Simulation summary

TiSi₂ (titanium silicide) (space group Fddd), substitutional zirconium on the silicon site, axes labelled so that c > b > a; GGA-PBEsol (remark: not checked against measurements); formation energy relative to that of Zr's most stable site (extreme Ti-rich limit, where a native defect costs no energy) 0.21 eV; formation energy relative to that of Zr's most stable site (extreme Si-rich limit, where a native defect costs no energy) 5.50 eV; formation energy relative to that of Zr's most stable site (chemical potentials midway between their two extremes) 2.85 eV